First-principles data

α-cristobalite SiO2(101) at a single-silanol coverage of 4.9 groups/nm², etch step (*NH)2(*O)SiF + HF(g) + H2O(g) → (*NH)2SiF2 + *OH + H2O(g) (HF breaking the Si-O back bond, with H2O as the proton's relay; NH in place of two of the site's O neighbours), 1.63 nm² cell
functional: rev-vdW-DF2//r²SCAN+rVV10
remark: not checked against measurements
total adsorption energy of the two co-adsorbed reactants (negative for exothermic adsorption): -1.24 eV
ΔE (separated reactants → separated products): -0.04 eV
rxn energy (sep. reactants → sep. products, best site found): -0.17 eV
energy of reaction from infinitely separated reactants to surface-bound products prior to desorption: -0.74 eV
E_des of the gaseous product: 0.71 eV

Si0.5Ge0.5(100)(2×1) with two H per dimer (one on each atom), etch step (*Ge)(*Si)GeF2 + HF(g) + H2O(g) → (*Si)GeF3 + *GeH + H2O(g) (HF breaking the Ge-Ge back bond, with H2O as the proton's relay; once the site has reacted with 1 HF), at the Ge that starts bonded to F at 1.75, F at 1.77, Si at 2.39 and Ge at 2.42 Å, whose 2.42 Å bond breaks, 1.22 nm² cell
functional: RPBE//r²SCAN+rVV10
remark: not checked against measurements; one random arrangement of the alloy
total adsorption energy of the two co-adsorbed reactants (negative for exothermic adsorption): -0.33 eV
ΔE (separated reactants → separated products): 0.39 eV
energy of reaction from infinitely separated reactants to surface-bound products prior to desorption: 0.36 eV
E_des of the gaseous product: 0.03 eV

(100) germanium with a 2×1 dimer reconstruction and every dimer atom singly F-terminated, etch step (*Ge)2(*GeF)GeF + H2O(g) + H2O(g) → (*Ge)2(*GeF)Ge(OH) + HF(g) + H2O(g) (H2O replacing F, with a second H2O as the proton's relay), 1.28 nm² cell
functional: r²SCAN+rVV10
remark: not checked against measurements
total adsorption energy of the two co-adsorbed reactants (negative for exothermic adsorption): -1.55 eV
ΔE (separated reactants → separated products): 0.16 eV
energy of reaction from infinitely separated reactants to surface-bound products prior to desorption: -1.36 eV
energy cost of releasing both volatile products from the surface into the gas phase: 1.52 eV

H-terminated Si(110) (one H per surface Si atom), etch step (*Si)Si(OH)3 + H2O(g) + H2O(g) → *SiH + H2O(g) + Si(OH)4(g) (H2O breaking the last Si-Si back bond, with a second H2O as the proton's relay; once the site has reacted with 2 H2O), 1.25 nm² cell
functional: rev-vdW-DF2//r²SCAN+rVV10
remark: not checked against measurements
total adsorption energy of the two co-adsorbed reactants (negative for exothermic adsorption): -1.01 eV

(0001) surface of β-Si3N4 terminated by F (6.0 nm⁻²) and NH (6.0 nm⁻²), etch step (*N)SiF3 + HF(g) + HF(g) → *NH + HF(g) + SiF4(g) (HF breaking the last Si-N back bond, with a second HF as the proton's relay; once the site has reacted with 2 HF), 1.50 nm² cell
functional: HSE06-D3(BJ)//r²SCAN+rVV10
remark: not checked against measurements
total adsorption energy of the two co-adsorbed reactants (negative for exothermic adsorption): -0.78 eV
ΔE (separated reactants → separated products): -0.72 eV
energy of reaction from infinitely separated reactants to surface-bound products prior to desorption: -1.32 eV
energy cost of releasing both volatile products from the surface into the gas phase: 0.60 eV